DFT results

| Crystal | Symmetry | System | Theory | Result |
|---|---|---|---|---|
| Ga₂W₃ | No. 127 | (211) facet | r2SCAN | workfunction 4.58 eV |
| MgNi₂Sb | No. 225 | (110) facet | RPBE | RPBE-calculated nitrogen adsorption energy ΔE_N* 0.35 eV |
| Hf₁₅O₃₂Re | No. 8 | - | r2SCAN | cell volume per atom 9.9 Å³/atom |
| ordered Mg₀.₅Zn₀.₅S | No. 115 | (112) facet | the study of adsorption in HSE06 (starting from r2SCAN's structures) | adsorption energy E_ads of CO calculated with the HSE06 hybrid functional -0.43 eV |
| S₅Sc₆Se | No. 12 | - | r2SCAN | bulk modulus B0 99 GPa |
| NbGaSi | Cmcm | (010) surface | r2SCAN | workfunction 4.27 eV |
| chalcopyrite AgInS₂ | - | Ag-site Cu (Cu_Ag) | the study of a defect (r2SCAN, against HSE06's band edges, with one trapped carrier's self-interaction removed) | ΔHf of the defect at EF = E_VBM + Eg/2 in its most favorable growth limit 0.12 eV |
| Ga₁₁Se₃₀Ti | No. 1 | - | r2SCAN+rVV10 | net spin moment 0.00 μB per atom |